DFT results

Compound & Space group & Case & Functional & CBM depth below vacuum [eV] \\
\hline
ZnVO3 & P-1 & (001) surface, 5.0 Å film & r²SCAN & 4.36 \\
K2PbSnAs2 & P3m1 & (11-20) surface, 4.2 Å film & r²SCAN & 2.47 \\
CsLiCl₂ & P4/nmm & (001) facet, thickness t = 9.4 Å & HSE06 & 0.75 \\
BiIn3Se6 & P21/m & (010) surface, 6.2 Å film & HSE06 & 4.50 \\